Simulation summary

Ga6IrBa (102) in P4/mmm, No. 123 by r2SCAN → WF 3.92 eV
V-phase AlSc2Si2 (100) by r2SCAN → WF 4.26 eV
CuZrSiP (102) in P4/nmm, No. 129 by r2SCAN → WF 4.16 eV
CuCaGe2 (131) in Cmcm, No. 63 by r2SCAN → WF 3.86 eV